DFT results

We ran r2SCAN meta-GGA on Ti<sub>2</sub>TaRe [I4/mmm] and found that its volume per atom is 16.4 Å3/atom.